Compound, Symmetry, Case, Method, Remark, Ionization energy [eV], experiment
trigonal CaMg₂Sb₂ (0001) surface, P3̄m1, 22.7 Å film, RPBE, -, 3.84, -
cubic diamond (C), -, "(111) face, 4.1 Å film, hydrogen-capped", PBE0@PBE, -, 5.07, -
monoclinic Al₂InGa₂P₃As₂ (010) surface, Cm, 4.0 Å film, PBE, -, 5.57, -
rhombohedral MgGeBr₆, R3, "two-dimensional crystal, 2 layers", PBEsol+D3(BJ), doubtful, 6.94, -
GeSe, -, "neutral Se vacancy in a sheet, 36-atom cell", revPBE, -, 4.06, -
rhombohedral ZnGaPS (112̄0) surface, R3m, 7.6 Å film, PBE, -, 5.73, -
rhombohedral CdGeO₃ (112̄0) surface, R3̄c, 10.6 Å film, rev-vdW-DF2, "doubtful: the cells may differ in a second way, such as a distortion that only some of them made, so their differences needn't come from the stated change", 6.39, -
BaNa2S2, P-3m1, "(11-20) surface, 6.8 Å film", PBE, -, 4.14, -
AlTaO4, C2/m, "(001) surface, 6.2 Å film", PBE, -, 6.81, -
chalcopyrite LiInTe₂ (110) surface, -, 11.5 Å film, PBE, -, 5.61, -
B2 KCl, Pm-3m, "(110) surface, 16.3 Å film", MS2, -, 5.77, KCl (Fm-3m): ionisation energy = 8.72 eV (photoelectric threshold)
Ga3As2Sb, Cc, "(010) surface, 3.6 Å film", BLYP, -, 4.71, -
trigonal Al₂NP (112̄0) surface, P3m1, 8.6 Å film, HSE06, -, 5.50, -
orthorhombic GeSi₅ (100) surface, Imm2, "3.9 Å film, hydrogen-capped", r²SCAN, -, 5.22, -
2H-SnS₂, -, "two-dimensional crystal, 2 layers", r2SCAN+D3(BJ), -, 7.05, "SnS2 (P-3m1): ionisation energy = 6.44 eV (single crystal, 300 K, slight surface contamination, possible band bending, XPS)"
Al4P3N, -, sheet, RPBE, -, 5.15, -